Simulation summary

Within r²SCAN, the (010) surface of hydrophilite (CaCl2) (6.5 Å thick) is found to have an electron affinity of 2.04 eV.

lautite (CuAsS) (Pnma) was studied in BLYP, where its density of states within about 0.4 eV of the Fermi level equals 0.084 states/eV per atom.

Within HSE06@PBE, the (111) surface of cubic diamond (C) (H-passivated thin film, t = 18.6 Å) is found to have an electron affinity of 0.71 eV.

Within PBE, a (100) film of MnFeGe4 (about 9 Å thick) is found to have a lattice constant a of 4.964 Å, a lattice constant b of 5.932 Å, a mean distance to the nearest neighbour of 2.429 Å and a height between the outermost atoms of 7.783 Å.